First-principles data

r2SCAN gives a fluorine substitutional on oxygen (F$_{O}$) in bixbyite In$_2$O$_3$ (charge state +1, C1 symmetry) an average F–In bond length over 2 bonds to the defect F of 2.258 Å and a net spin magnetic moment of 0 Bohr magnetons.